DFT results

C<sub>6</sub>HCl<sub>2</sub>N<sub>3</sub>O<sub>6</sub> [C2] by rVV10 -> lowest optical phonon at the zone centre (negative if imaginary) 50.73 cm⁻¹
Mg4HgTe5 [R-3m] by DFT (PBEsol) (remark: without LO-TO splitting) -> highest zone-center phonon 271 cm⁻¹
Ni2CuSn4 [R-3m] by DFT-LDA (remark: doubtful: it includes the strain energy of another functional's geometry) -> formation energy -0.21 eV per atom
Nb<sub>3</sub>Ru<sub>5</sub>Ni<sub>4</sub> [Pmmm], -3% biaxial strain in the (100) plane, other dimensions held by AM05 -> density of states within about 0.4 eV of the Fermi level 0.799 states/eV per atom
Y<sub>2</sub>PdAu<sub>3</sub>Ga<sub>4</sub> [P-4m2] by optB88-vdW+SOC -> density of states within about 0.2 eV of the Fermi level 0.485 states/eV per atom
nickel monogermanide [C2/m], +0.5% biaxial strain in the (001) plane by BEEF-vdW -> density of states within about 0.2 eV of the Fermi level 0.394 states/eV per atom
ErZrBi [P4/nmm], at 6 GPa by DFT (PBEsol) -> change in volume -7.405 %
Ba<sub>2</sub>CdN<sub>2</sub> [I4/mmm] by rSCAN (remark: doubtful: it includes the strain energy of another functional's geometry) -> formation energy -0.44 eV per atom
barium zirconium selenide [I4/mcm] by r2SCAN meta-GGA (remark: doubtful: two programs disagree under PBEsol) -> shear modulus (Hill average) 28.14 GPa, Young's modulus (Hill average) 73.51 GPa, elastic constant C44 19.35 GPa, Poisson's ratio (Hill average) 0.306, longitudinal speed of sound in a polycrystal 4.307 km/s, transverse speed of sound in a polycrystal 2.276 km/s
Cu<sub>2</sub>CdHfSe<sub>4</sub> [Ama2] by SevenNet-0 (machine-learned potential) -> formation energy -0.58 eV per atom
Ir<sub>8</sub>Ni [I4/mmm], +2% biaxial strain in the (110) plane by r2SCAN meta-GGA -> strain normal to the (110) plane -1.756 %
CaCrRh<sub>2</sub> [P4/mmm], at 3 GPa by PBEsol+SOC -> density of states within about 0.2 eV of the Fermi level 0.802 states/eV per atom, largest spin moment on one atom 1.867 μB, largest orbital moment on one atom, in size 0.026 μB
ZnTa4In5 [P4/mmm] by vdW-DF3-opt2 -> density of states within about 0.2 eV of the Fermi level 0.559 states/eV per atom
YIr<sub>2</sub>In [P6<sub>3</sub>/mmc], +1.5% uniaxial strain along [1-100] by r2SCAN meta-GGA -> volume 19.9 Å³ per atom
Nb<sub>6</sub>AlGa [Pm-3] by r2SCAN meta-GGA -> density 7.874 g/cm³, mean distance to the nearest neighbour 2.635 Å, lattice constant a 5.167 Å, mean distance from the Ga site to its 12 nearest neighbours 2.896 Å
Al<sub>2</sub>B<sub>2</sub>P<sub>3</sub>Sb [P3m1] by HSE06 hybrid DFT (remark: doubtful: it includes the strain energy of another functional's geometry) -> formation energy -0.08 eV per atom